Simulation summary

Q: What does r²SCAN give for Pt$_{i}$ in hafnon (hafnium(IV) silicate)?
A: The Bader charge of the Pt atom in charge state +4 is 1.48 e, the Bader charge of the Pt atom in charge state +3 is 1.12 e, the Bader charge of the Pt atom in charge state +2 is 0.71 e, the Bader charge of the Pt atom in charge state +1 is 0.23 e, the Bader charge of the Pt atom in charge state 0 is -0.32 e and the Bader charge of the Pt atom in charge state -2 is -1.07 e.

Task: estimate the r²SCAN result for Pt on Al's site in luzonite Ga3AlAs4 [P-43m] (an ordered alloy) (remark: this charge state isn't settled).
Answer: Bader charge of the Pt atom in charge state +1 -0.32 e, Bader charge of the Pt atom in charge state 0 -0.34 e and Bader charge of the Pt atom in charge state -1 -0.42 e

Task: estimate the r²SCAN result for Pt$_{Al}$ in AlInP$_{2}$ [#115].
Answer: Bader charge of the Pt atom in charge state +2 -0.23 e, Bader charge of the Pt atom in charge state 0 -0.22 e and Bader charge of the Pt atom in charge state -2 -0.37 e

Q: What does r²SCAN give for Pt$_{Be}$ in wurtzite beryllium monoxide [#186]?
A: The Bader charge of the Pt atom in charge state +3 is 1.68 e, the Bader charge of the Pt atom in charge state +1 is 1.16 e, the Bader charge of the Pt atom in charge state -1 is 0.34 e, the Bader charge of the Pt atom in charge state -2 is -0.33 e and the Bader charge of the Pt atom in charge state -4 is -1.62 e.